First-principles data

PBEsol on HSE06 geometries run on diamond cubic silicon, B interstitial, charge 0, spin 1/2, about Cs symmetry, nucleus: Si with 4 Si at 2.34 to 2.35 Å, 3.48 Å from the atom with the most spin, mean of 2 alike (remark: this charge is never the stable one) finished: net spin on the atom (in its Voronoi cell) = 0.030 electrons